## MnSrSbO₆ (P312)
r²SCAN+U results
magnetic moment on the manganese atom: 2.47 μB
magnetic moment on the oxygen atom: -0.13 μB

## Ir₂CrV (P4/mmm)
r²SCAN + SOC results
orbital moment per Cr atom (M ∥ c): 0.037 μB
m_orb(Cr) for M ∥ a: 0.036 μB

## PuCe₂N₄ (Pbam)
r²SCAN shifted to the HSE06 gap results
long-wavelength index of refraction: 3.77
high-frequency relative permittivity: 14.2
refractive index n (λ = 589 nm): 3.08
long-wavelength birefringence: 0.135
589 nm birefringence: 0.409
E_onset (direct absorption, α = 1/μm): 1.05 eV

## Ni-diopside (NiCaSi₂O₆)
r²SCAN+U results
electron effective mass m*: 37.00 m_0

## AlCr₂V₃ (P4/mmm)
r2SCAN results
mean Bader atomic volume of vanadium: 12.3 Å³
mean Bader atomic volume of chromium: 14.2 Å³
mean Bader atomic volume of aluminum: 15.2 Å³

## Rb5KTe3 (C2/c)
r²SCAN+rVV10 results
mean Bader atomic volume of rubidium: 33.1 Å³
mean Bader atomic volume of potassium: 26.5 Å³
mean Bader atomic volume of tellurium: 70.2 Å³

## Sr2Pt4Zn3Sn (P-4m2)
r2SCAN results
unscreened intraband plasma energy: 4.41 eV
lowest unscreened intraband plasma energy over electric-field directions: 3.24 eV
lowest plasmon energy ħω_pl: 11.45 eV
localized surface plasmon resonance quality factor −ε1/ε2 at 633 nm: 0.59
solar absorptance of an opaque sample: 34 %
daylight transmittance of a 10 nm film: 32 %

## Ga₂CoLa₅ (Pbam)
r2SCAN results
C_abs/V of a small sphere in water (400–700 nm): 16 μm²/μm³
C_abs/V of a small sphere in water (700–1350 nm): 4.9 μm²/μm³

## C12H15N5O3 (P-1)
r²SCAN+rVV10 results
formation enthalpy: -0.25 eV atom⁻¹

## GaAsO₃ (Cm)
r2SCAN results
conduction-band density-of-states effective mass: 0.38 m_0
effective density of states in the conduction band at 300 K: 5.8e+18 cm⁻³
energy separation to the next conduction band: 2.03 eV
hole effective mass: 1.9 m_0
mh* (DOS): 2.0 m_0
effective density of states at the valence band edge at 300 K: 7e+19 cm⁻³

## TiDySi (P4/nmm)
r2SCAN results
formation enthalpy: -0.74 eV atom⁻¹

## CsTl2VBr8 (P2/m)
r²SCAN+rVV10 results
formation energy relative to the convex hull: 91 meV atom⁻¹
cohesive energy: 2.89 eV atom⁻¹
density ρ: 5.22 g/cm3
energy of formation including the spin-orbit interaction: -1.010 eV atom⁻¹

## GaTl₂F₈ (C2/m)
r2SCAN results
real dielectric function ε1(633 nm): 1.0
ε2 at 633 nm: 0.09

## GaSc₃O (Pm3̄m)
r2SCAN results
reflectivity (450 nm): 55 %
reflectivity (550 nm): 53 %
reflectivity (633 nm): 54 %
reflectivity (650 nm): 58 %

## CaMgAu (P4/nmm)
r2SCAN results
Vzz at the Ca nucleus: 0.48 ×10²¹ V/m²
electric field gradient asymmetry η at the calcium nucleus: 0.00
Ca quadrupolar coupling magnitude: 0.469 MHz
highest zero-field quadrupole resonance frequency of the Ca nuclei: 0.101 MHz
Vzz at the Mg nucleus: 0.03 ×10²¹ V/m²

## InVIr₂ (P4/mmm)
r2SCAN results
Bader partial charge averaged over Ir sites: -1.02 e
Bader partial charge averaged over V sites: 1.32 e
Bader partial charge averaged over In sites: 0.72 e